Computed values

Compound; System; Theory; Remark; Result
gas-phase reaction Ru(tfac)3 → Ru(tfac)2 + tfac; tfac: trifluoroacetylacetonato; r2SCAN-D4//PBE0-D3(BJ); not checked against measurements; BDE at 298 K 342.1 kJ mol⁻¹
a 2-atom Ag cluster on monolayer 1T-HfS2; lowest form found, unreacted with the surface; r2SCAN+rVV10; this method missed its lab check; "island binding energy per atom with respect to well-separated adatoms (> 0 if bound) -0.02 eV; energy to remove one atom from the cluster as an isolated adatom -0.03 eV; formation energy per metal atom (reference: bulk metal) 1.71 eV; per-atom atomisation energy of the adsorbed cluster into gas-phase atoms, leaving the clean slab 1.46 eV"
atomic O adsorbed on hydroxylated MgO(111), with 13.1 bridging OH per nm²; coverage 1.09 per nm²; HSE06-D3//r2SCAN+rVV10; "not checked against measurements; at best metastable, as a reacted form is lower in r2SCAN+rVV10"; "energy of adsorption, negative when adsorption is favorable -0.81 eV; adsorption energy relative to ½ O2 1.91 eV"
adlayer of acac on Si-terminated MnP-type RhSi(011) (axes b < a < c); 1.58 nm² cell, acac: acetylacetonate; optB88-vdW//rev-vdW-DF2; "not checked against measurements; the surface itself rearranges"; integral formation energy per adsorbate at 5.1 nm⁻² coverage, vs. CH4(g), H2O(g) and H2(g) 4.27 eV
Si_Hf at the 180° domain wall on (010) in polar orthorhombic Hf0.5Zr0.5O2 (space group Pca2_1); with the tetragonal pattern kept and the polar layers in register, cations ordered in planes that alternate along c, at +1% biaxial strain across the polar axis, charge 0, defect at (0, 0, 0) of the non-polar parent's cell, one defect per 53 Å² of wall; PBEsol on r2SCAN+rVV10 geometries; "not checked against measurements; the defect partly reverses its neighbours; the wall slides freely from some places"; E_bind (defect–wall, positive when attractive) 0.790 eV
4H-silicon carbide; complex formed by interstitial O and interstitial O (O_i–O_i), 4H polytype, charge -1, spin 1/2, about C1 symmetry, nucleus: O with 3 Si at 1.75 to 1.91 Å, part of the defect, 2.1 Å from the atom with the most spin; HSE; this charge is never the stable one; "smallest-magnitude principal value of the ¹⁷O hyperfine tensor -1.19 MHz; ¹⁷O A-tensor eigenvalue of intermediate magnitude -1.38 MHz; largest-magnitude principal value of the ¹⁷O hyperfine tensor -158 MHz; A_iso^core(¹⁷O) 44.2 MHz"
perovskite SrTiO3 with 3 Ba for Sr in 8 formula units; one quasi-random cell, stress-free, space group Cm, pseudocubic axes a ≤ b ≤ c; GGA-PBEsol; the same calculation in PBEsol on the r2SCAN+rVV10 structure missed its lab check; "optical dielectric constant ε_opt (E ∥ a) 6.18; ε^∞_bb 6.12; ε∞ along c 6.12"
the bcc Mo(110) / 3.1 O atoms per nm² / hcp Ru(0001) junction; listed from the bottom up, matched at 14:15 surface cells, strained by up to 1.4%, each crystal's close-packed rows turned from the last one's by 11°; RPBE; "the same calculation in r2SCAN missed its lab check; an idealized interface"; work of separation W_sep at the weakest plane 3.15 J/m²